DFT results

Q: What does r2SCAN give for the (001) surface plane of Sn2RhCa (No. 63) (3.7-Å-thick slab)?
A: The average DOS within approximately ±0.2 eV of the Fermi level is 1.032 states/eV per atom.